DFT results

dissociation of adsorbed BH into adsorbed B and H on Mo(110) with 8.0 preadsorbed O atoms per nm², supercell area of 1.12 nm² | rev-vdW-DF2 (remark: this method missed its lab check on clean surfaces' barriers; the barrier may be too high, as the path starts above the reactants' lowest state) | activation barrier from the adsorbed reactant: 0.50 eV | reverse activation barrier from the separately adsorbed products: 0.44 eV | energy of the transition state less that on the clean surface, both relative to the gas: 0.52 eV
amorphous Zr2Al2O7, reaction Zr-O + HF → Zr-F + H-O of one molecule with one Zr-O bond, at one 2.38 Å bond picked as typical, with the attacked Zr bonded to 7 O, and the leaving O to 1 Al and 3 Zr at angles of 87°, 90° and 129° to the bond | PBE0-D3(BJ) on r2SCAN+rVV10 geometries (remark: a learned potential made the glass; the molecule splits at another bond first) | computed gap of the cell at Γ (in the product): 5.72 eV
2H-AlN, pair made of an interstitial hydrogen atom and nitrogen-site carbon, global-minimum configuration found for each charge state | HSE06 (remark: not checked against measurements) | lowest principal value of the elastic dipole (positive if it expands the crystal) (charge 0): 2.6 eV | middle principal value of the elastic dipole (positive if it expands the crystal) (charge 0): 8.1 eV | highest principal value of the elastic dipole (positive if it expands the crystal) (charge 0): 8.2 eV
substitutional Cl at the O site in a-InGaZnO with In:Ga:Zn = 4:2:3 | HSE06 (remark: a learned potential made the glass; not checked against measurements; some of its traps are shallow in r2SCAN, and may ionise in a larger cell) | standard deviation over sites of the transition level (+1/-1): 0.24 eV
β-Si$_{3}$N$_{4}$, silicon on the nitrogen site, at the N site with 3 Si neighbors (average distance 1.73 Å), spin moment 1 μB in the 0 charge state and 0 μB in the -1 charge state, with the -1 charge state in a metastable structure | DD-r2SCAN (remark: one charge is never the lowest (negative U); such barriers missed their lab check, and real ones can be far lower) | classical capture barrier from the configuration-coordinate curves (electron capture at charge 0): 0.64 eV | Marcus capture barrier (electron capture at charge 0): 0.63 eV
zinc blende AlN co-doped with 8.33% Mg and 8.33% Ti on the cation sites, relaxed lattice parameters and positions (zero stress), one Al$_{40}$Mg$_{4}$Ti$_{4}$N$_{48}$ SQS, no configurational averaging | LDA (remark: not checked against measurements) | energy relative to the wurtzite phase: 40.7 meV per formula unit
low-density non-crystalline InGaZnO$_{4}$ (mass density 4.75 g/cm³), O atom (bonded to 1 In and 2 Ga; 2.76 Å from the defect) at interstitial H (charge -1; as a hydroxyl; nearest metals Zn at 2.6 Å, Zn at 2.6 Å, In at 2.7 Å, Ga at 2.8 Å and Ga at 3.1 Å) | LAK on r2SCAN geometries (remark: such values missed their lab check; a learned potential made the glass; metals trap two of the electrons, and in HSE06 such forms are almost never as stable as charge +1) | quadrupole coupling C_Q of ¹⁷O: 4.27 MHz
amorphous In-Zn mixed oxide with a molar In-to-Zn ratio of 1:5, Zn atom (bonded to 4 O; 3.17 Å from the defect) at an O vacancy (charge +2; the missing O was bonded to 4 Zn; nearest metals Zn at 2.0 Å, Zn at 2.4 Å, Zn at 2.4 Å, Zn at 2.5 Å and Zn at 3.2 Å) | r2SCAN (remark: such values missed their lab check; a learned potential made the glass; includes a lasting rearrangement of the glass; the sign means little, as η is near 1) | quadrupole coupling C_Q of ⁶⁷Zn: -16.4 MHz | field-gradient asymmetry η: 0.98
diamond cubic Si, substitutional beryllium atom, total magnetization (μB): 1 for q = -1, 0 for q = -2 | HISS (remark: this method missed its lab check) | transition level above valence band (-1/-2): 0.59 eV | transition level below conduction band (-1/-2): 0.83 eV
layered hexagonal (held flat) GaN with Sc on 16.7% of the cation sites, clamped to the wurtzite phase's (0001) plane at +1% biaxial strain, one quasi-random Ga40Sc8N48 cell | r2SCAN+rVV10 | volume per cation site: 22.43 Å³ | c/a ratio: 1.485 | mean in-plane stress (positive if tensile): -14.8 GPa
180° domain wall parallel to (21$\bar{3}$0) in ZnO (wurtzite, P6_3mc), IDB* wall with one kink per 2.5 unit cells, moving by kink propagation, -2% biaxial strain in the basal plane | HSE06 on r2SCAN+rVV10 geometries (remark: not checked against measurements) | wall energy: 182.5 mJ/m² | barrier for the whole wall to move one step: 110.6 mJ/m²
Sn(OtBu)4 adsorbed on bare Cu(111), coverage 0.67 per nm², intact | r2SCAN+rVV10 (remark: partly dissociated, with a bond stretched by over 18%; at best metastable, as a reacted form is lower in r2SCAN+rVV10) | shortest bond from adsorbate Sn to surface Cu: 2.52 Å | shortest bond from adsorbate O to surface Cu: 1.99 Å | largest change in Sn-O bond length on adsorption: 0.377 Å | largest change in C-O bond length on adsorption: -0.023 Å | largest change in C-H bond length on adsorption: 0.015 Å
non-crystalline SiO$_{2}$ with 4.1 surface OH groups per square nanometer, dicarbonyl(methylcyclopentadienyl)(nitrosyl)molybdenum adsorbed, surface cell area 1.45 nm² | transition-state theory on optB88-vdW//r2SCAN+rVV10 (remark: not checked against measurements; one patch of a glass that a learned potential made; the slab has a lower form) | Arrhenius activation energy of molecular desorption (250 °C): 1.30 eV | log10 of the rate constant of molecular desorption in s⁻¹ (150 °C): 3.7 | log10 of the rate constant of molecular desorption in s⁻¹ (250 °C): 6.7 | log10 of the rate constant of molecular desorption in s⁻¹ (350 °C): 8.7 | log10 of the rate constant of molecular desorption in s⁻¹ (450 °C): 10.1
Ge(100)-2×1 covered by OH and H (one each per dimer), same-side OH arrangement along the dimer row, reaction O-H* + GaMe3 → O-GaMe2* + CH4 (first ligand exchange), 1.28 nm² supercell | r2SCAN+rVV10 (remark: this method missed its lab check on barriers) | activation barrier (from the adsorbed state): 0.99 eV | transition-state energy (relative to the separated reactants): -0.07 eV | reverse barrier (from the adsorbed products): 1.48 eV | overall barrier (largest rise from any state to a later one, desorption included): 0.99 eV
TiO$_{2}$ (anatase, 8 f.u.) with O partially replaced by 1 N and 1 F, lowest arrangement found, stress-free, space group Cmm2, the ideal anatase cell's axes a ≤ b, single domain at 0 K and fixed strain | PBEsol (remark: the same calculation in r2SCAN+rVV10 missed its lab check) | mean static permittivity: 51.8 | static permittivity along a: 58.1 | static permittivity along b: 69.8 | static permittivity along c: 27.6
NaCl-type Al$_{0.67}$Sc$_{0.33}$N with beryllium substituting for 8.33% of the cations and oxygen for 8.33% of the anions, relaxed lattice parameters and positions (zero stress), one Al$_{28}$Sc$_{16}$Be$_{4}$N$_{44}$O$_{4}$ SQS, no configurational averaging | PBEsol (remark: not checked against measurements) | lattice constant a: 4.207 Å
gaseous SiMe3(NHSiMe3), name: hexamethyldisilazane (HMDS) | ωB97X-D3(BJ) | zero-point energy: 6.524 eV
perovskite modification of LaAlO$_{3}$, (110) film at -2% biaxial strain, space group Imma, pseudocubic axes a ≤ b | LDA (remark: the same calculation in r2SCAN+rVV10 missed its lab check; r2SCAN+rVV10 missed a lab check of how strain shifts anatase's soft mode) | soft-mode frequency along a: 198 cm-1 | soft-mode frequency along b: 198 cm-1 | soft-mode frequency along c: 200 cm-1 | soft-mode share of the ionic permittivity along a: 0.37 | soft-mode share of the ionic permittivity along b: 0.37 | soft-mode share of the ionic permittivity along c: 0.75
monoclinic Ga$_{2}$O$_{3}$, oxygen-site tellurium, O sublattice position coordinated by 3 Ga atoms, mean separation 1.91 Å, total spin magnetization 0 μB (charge state +4), 1 μB (charge state +3) | r2SCAN (remark: the same atoms are lower as another defect; a lower electronic state was found; one charge is never the lowest (negative U); one vibration describes it poorly; the host also self-traps holes; from an extrapolated curve; such barriers missed their lab check, and real ones can be far lower) | Marcus capture barrier (hole capture at charge +3): 0.08 eV
Tc + Pb system (two neutral atoms in free space), lowest electronic state found, unrestricted calculation | scalar-relativistic r2SCAN | net number of unpaired spins (1.5 Å apart): 1 | net number of unpaired spins (1.6 Å apart): 3 | net number of unpaired spins (1.8 Å apart): 3
gaseous Rh(SiClF2)(PF3)2 | ωB97X-D3(BJ) | dipole moment: 1.23 D
La$_{2}$H$_{5}$ (lanthanum hydride) (I4$_{1}$/amd), cell and coordinates from the r²SCAN meta-GGA | LAK | ballistic conductance per area (across the (001) plane): 0.226 ×10¹⁵ S/m² | ballistic conductance per area (across the (100) plane): 0.152 ×10¹⁵ S/m² | ballistic conductance per area (across the (110) plane): 0.142 ×10¹⁵ S/m² | ballistic conductance per area (across the (101) plane): 0.181 ×10¹⁵ S/m² | ballistic conductance per area (across the (111) plane): 0.165 ×10¹⁵ S/m²
wurtzite AlN with Li on 8.33% of the cation sites and Ta on 8.33% of the cation sites, stress-free, one quasi-random Al40Li4Ta4N48 cell | PBEsol (remark: the same calculation in r2SCAN+rVV10 missed its lab check) | electromechanical coupling kt²: 17.0 %
the reaction Ta(CH3CH(CH2)CH3)Cl4* → TaCl4* + CH3CH(CH2)CH3* on Al-terminated Al3Ta(110) | rev-vdW-DF2 (remark: this method missed its lab check) | activation barrier from the adsorbed reactant: 0.47 eV